DFT results

SevenNet-l3i5 (machine-learned potential) gives InMnAgS₃ in P1 (-1% (001) biaxial strain) a volume of 23.7 Å³ per atom.